When tetragonal Bi<sub>3</sub>O<sub>2</sub>S<sub>2</sub>I (space group P4nc, tetragonal) is calculated with hybrid DFT (HSE06), the computed band-gap energy is 1.77 eV.
When Lu15NiScTi7O40 (space group P1) is calculated with DFT (r2SCAN), the formation energy per atom is -3.49 eV atom⁻¹.
When the trigonal CaAl<sub>2</sub>C<sub>2</sub> (01-11) surface (space group P-3m1, trigonal) is calculated with DFT (r2SCAN), the surface energy γ is 1.29 J m⁻².
When BaPd2Hg2 (space group I4/mmm) is calculated with DFT (r2SCAN), the formation energy per atom is -0.49 eV atom⁻¹.
When the monoclinic V<sub>2</sub>MoC<sub>3</sub> (10-1) surface (space group C2/m, monoclinic) is calculated with DFT (r2SCAN), the E<sub>vac</sub> − E<sub>F</sub> is 4.28 eV.
When the (10-14) surface of Mg4V2O9 (space group P-3c1) is calculated with DFT (r2SCAN), the surface energy γ is 0.94 J m⁻².
We ran DFT (r2SCAN) on monoclinic ZnGe<sub>2</sub>I<sub>6</sub> (space group Cm, monoclinic) and found that its crystal density is 4.70 g/cm3, its signed distance to the hull of all other phases (positive above) is 38 meV atom⁻¹ and its atomisation energy per atom is 2.26 eV atom⁻¹.
We ran DFT (r2SCAN) on tetragonal Sr<sub>15</sub>AcBiCr<sub>15</sub>O<sub>64</sub> (space group P-4, tetragonal) and found that its net magnetization is 0.00 Bohr magnetons per atom.